Formula, Symmetry, System, Functional, Remark, Effective mass of electrons [m₀]
SnGeS2Se2, Cm, "sheet, 1 layer", rev-vdW-DF2, doubtful, 0.38
Ag₄SiGeS₆, Cm, -, DFT (r2SCAN), -, 0.23
Ca₄TeSF₄, Cmmm, -, DFT (r2SCAN), doubtful, 1.43
K₄Cs₂I₅Br, Amm2, -, DFT (r2SCAN), -, 0.37
IrLu₆O₁₂, R3̄, -, HISS, doubtful, 2.18
MgB₂F₈, C2/m, -, rVV10, -, 0.63
Sn₂S₃Se, Cm, "sheet, 2 layers thick", rev-vdW-DF2, doubtful, 0.38
Li2MgZrSeS3, Pm, -, DFT-PBEsol, -, 0.36